First-principles data

Calculations on one Cl atom on free-standing monolayer h-BN with a single B vacancy whose 3 rim atoms are replaced by O with rev-vdW-DF2 on r2SCAN+rVV10 geometries (remark: r2SCAN+rVV10 missed the one such barrier measured; bonds of the sheet break open; partly strain, at r2SCAN+rVV10's lattice constant) yield a relative energy ΔE at the permeation TS (vs. free atom) of 2.71 eV, a transition-state energy for crossing the sheet vs. ½ Cl2 of 4.12 eV and a saddle-point energy for passage through the sheet, relative to the pristine-sheet adatom of 3.45 eV.